Computed values

* bond-breaking step Si$_2$H$_6$* → SiH$_3$SiH$_2$* + H* on bromine-precovered molybdenum (110), 3.6 Br nm⁻², 1.12 nm² cell: harmonic transition-state theory on optB88-vdW//rev-vdW-DF2 (remark: the same calculation in rev-vdW-DF2 missed its lab check on clean surfaces' barriers; may be too fast, as any rise to the separated fragments isn't counted; a reactant or product has no intact minimum; further bonds break past the saddle) log10 of the reaction probability per collision from the gas (300 °C, if the layer doesn't block it) 0.0